With ωB97M-V/C-PCM//B3LYP-D4, we obtain for the oxidative attack of aqueous H₂O₂, together with HCl, on the Si–Ge bond of the SiGe model cluster Si(GeH₃)₃-GeH₃ (3 further explicit waters, etchant at 1 mol/L, its parts already together, one-step oxidation) (remark: this method missed its lab check; the change with temperature is unreliable; probably too high, as this functional overestimates saddles with a long O-O bond; ωB97M-V's barriers for Ge and SiGe are far above those from measured etch rates) a log10 of the Eyring rate per bond in s⁻¹ (80 °C, 1 mol/L of preassociated etchant) of -11.8.

With PBE0-D3(BJ)/SMD//B3LYP-D4, we obtain for aqueous H₃PO₄ attack breaking the Si-O bond of Si(CH₂CH₂CF₃)(OH)₂-OSiH₃ (cluster model of a low-k dielectric film or a silane monolayer) (3 further explicit waters, etchant at 1 mol/L, associative path) (remark: this method missed its lab check; the change with temperature is unreliable; a lower path may exist) a log10 of the Eyring rate per bond in s⁻¹ (80 °C, 1 mol/L of etchant) of -0.5 and a log10 of the Eyring rate per bond in s⁻¹ (160 °C, 1 mol/L of etchant) of -0.1.

With ωB97M-V/C-PCM//B3LYP-D4, we obtain for H₃O⁺-assisted cleavage of the Si–Ge bond by HF in water for the SiH₃-GeH₃ cluster model of SiGe (3 further explicit waters, etchant at 1 mol/L, its parts already together, direct path with no adduct) (remark: this method missed its lab check; the change with temperature is unreliable; ωB97M-V's barriers for Ge and SiGe are far above those from measured etch rates) a log10 of the Eyring rate per bond in s⁻¹ (80 °C, 1 mol/L of preassociated etchant) of -9.4.

Calculations on the scission of the Si-N bond of Si(NH₂)₃-NH₂ (a Si3N4 model cluster) by HF₂⁻ in aqueous solution (4 further explicit waters, etchant at 1 mol/L, associative path) with ωB97M-V/C-PCM//B3LYP-D4 (remark: this method missed its lab check; the change with temperature is unreliable; ωB97M-V's Si-N barriers are far below those from measured etch rates) yield a log10 of the Eyring rate per bond in s⁻¹ (80 °C, 1 mol/L of etchant) of 3.7.